[r2SCAN+rVV10] SnTiO₄ in Cmmm, no. 65: vertical energy gap from the conduction band edge to the next band up = 1.17 eV, minimum splitting between the top two valence bands near the VBM = 0.54 eV, mh* along the lightest direction = 1.54 m_e, highest hole effective mass in any crystal direction = 2.07 m_e, magnitude of the exchange splitting of the valence band edge = 0.00 eV, VB1–VB2 splitting at the VBM = 0.70 eV
[Boltzmann equation in the hybrid HSE06] SbO₂F in Cc, no. 9, temperature: 300: average κL at room temperature (HSE06, BTE) = 10.42 W/m-K, lattice contribution to the thermal conductivity at room temperature, minimized over direction (Boltzmann equation, HSE06 hybrid functional) = 7.71 W/m-K, κL,max/κL,min at room temperature (HSE06, BTE) = 1.92, mean relative phonon linewidth at room temperature (BTE, HSE06) = 2.40 %, fractional contribution of the wave-like channel to κph at room temperature (BTE, HSE06 force constants) = 3.00 %
[r2SCAN with the gap of HSE06, with independent particles] TaGa₂Sr₂SbO₁₀ in P1̄, no. 2: thin-film extinction coefficient (k) at λ = 193 nm = 0.40, 193 nm refractive index (RI) of the film = 2.52
[r²SCAN] GaMg₂ in P6̄2c, no. 190: mass density = 3.35 g/cm³, ΔE vs. competing phases = -6 meV atom⁻¹, cohesive energy per atom = 2.24 eV atom⁻¹, DOS(EF) = 0.28 per eV per atom; vs observed: density 3.25 g/cm³ (single crystal, X-ray density)
[rev-vdW-DF2] HoSeF in Pnma, no. 62: mass density = 6.90 g/cm³, ΔE vs. competing phases = 15 meV atom⁻¹
[r2SCAN, at 300 K with vibrations] ZrSc₂N₃ in I4/mmm, no. 139: phonon-corrected volume V at room temperature from the r2SCAN meta-GGA = 11.70 Å3/atom
[r²SCAN] GeSi₇O₁₆ in P3₁21, no. 152: magnetic moment = 0.00 μB per atom
[r²SCAN] CrCa₃Se₅ in P6₃/mcm, no. 193: formation enthalpy = -1.63 eV atom⁻¹
[r2SCAN+U+rVV10] BaCoPO₄F in P2₁2₁2₁, no. 19: formation enthalpy = -2.79 eV atom⁻¹
[r²SCAN] MgTl₂SiTe₄ in I4̄2m, no. 121: mass density = 6.22 g/cm³, ΔE vs. competing phases = -9 meV atom⁻¹, cohesive energy per atom = 2.94 eV atom⁻¹
[r²SCAN] BaCuSn2 in Cmcm, (150) surface: surface energy = 0.62 J/m^2
[r²SCAN] B2 CoHf in Pm3̄m, no. 221: bulk elastic modulus = 151 GPa